Calculated properties

formula & space group & case & theory & bulk modulus [GPa] \\
\hline
K2CdZnF6 & Fm-3m & on the lattice of Rb2CdZnF6 & GGA-PBEsol & 63 \\
wurtsalt ZnZrN₂ & P3m1 & - & PET-MAD-S 1.6 (machine-learned potential) & 196 \\
V2AuAl & I4/mmm & on the lattice of Ta2AuAl & PET-MAD-S 1.6 (machine-learned potential) & 98 \\
Ta₃Ru₄Ti & I4/mmm & - & HSE & 270 \\
Cd₅HgSSe₅ & P3m1 & - & GGA-PBEsol & 53 \\
TiHfTaSe6 & P3m1 & - & r2SCAN+rVV10 & 38 \\
Lu₃In₅ & Cmmm & - & GGA-PBEsol & 66 \\
In₅BAs₆ & Pm & - & GGA-PBEsol & 61 \\